Within SevenNet-0+D3(BJ) (machine-learned potential), substitutional Zn on the Ge site (ZnGe) (6-fold site) in titanite-type CaGe<sub>2</sub>O<sub>5</sub> (C2/c) (1-in-8 replacement) is found to have a ΔE<sub>sub</sub> of 4.32 eV.

Within r2SCAN, a MgNi<sub>4</sub>P<sub>2</sub>(10-11) slab (R-3m) (slab thickness = 9.7 Å) is found to have a mean distance to the closest neighbouring atom of 2.253 Å, a vertical distance between the film's topmost and bottommost nuclei of 8.359 Å and a shortest interatomic distance of 2.148 Å.

ScInN2 (P-4m2) was studied in PBEsol, where its calculated maximum bandgap in the neighbourhood of the Fermi energy equals 1.247 eV and its calculated gap between the highest occupied and lowest unoccupied levels equals 1.247 eV.

Within HSE06, a neutral vacancy on the Ti sublattice (VTi) in Zn<sub>2</sub>TiO<sub>4</sub> (Fd-3m) (28-atom supercell, elemental reference states) (remark: doubtful: it includes the strain energy of another functional's geometry) is found to have a defect formation enthalpy ΔH<sub>f</sub> of 15.74 eV.

Within optB86b-vdW, a NbAsO<sub>5</sub>(100) slab (P4/n) (slab thickness = 9.9 Å) is found to have a calculated smallest valence-to-conduction band gap at the same k-point of 2.475 eV.

Re<sub>2</sub>WNi<sub>12</sub> (I4/m) was studied in r2SCAN, where its calculated band gap E<sub>g</sub> equals 0.00 eV.

Within r2SCAN, Ba<sub>4</sub>Ca<sub>5</sub> (I4/mmm) is found to have a DOS within ~0.4 eV of E<sub>F</sub> of 1.445 states/eV per atom.

Within HSE06, substitutional P on the O site (PO) (site 2 of 3) in Ru<sub>2</sub>O<sub>5</sub> (C2/c) (1-in-20 replacement) (remark: doubtful: it includes the strain energy of another functional's geometry) is found to have a ΔE<sub>sub</sub> of -2.00 eV.

Within HSE06, substitutional Te on the S site (TeS) (next to 3 Cd and 1 Mg) in MgCd<sub>4</sub>S<sub>5</sub> (I-4) (5% Te doping) is found to have a calculated maximum bandgap in the neighbourhood of the Fermi energy of 2.385 eV and a calculated gap between the highest occupied and lowest unoccupied levels of 2.385 eV.

Within r2SCAN, a Cr<sub>2</sub>Rh<sub>5</sub>(001) slab (C2/c) (slab thickness = 10.1 Å) (remark: doubtful) is found to have a mean distance to the closest neighbouring atom of 2.557 Å, a vertical distance between the film's topmost and bottommost nuclei of 9.655 Å and a shortest interatomic distance of 2.480 Å.

Within r2SCAN, substitutional P on the Se site (PSe) (next to 4 Hg) in BeHg<sub>4</sub>Se<sub>5</sub> (I-4) (5% P doping) is found to have a calculated gap between the highest occupied and lowest unoccupied levels of 0.000 eV.

C<sub>3</sub>Sn<sub>3</sub>Si<sub>2</sub> (Cm) was studied in r2SCAN, where its V/N equals 16.8 Å³/atom.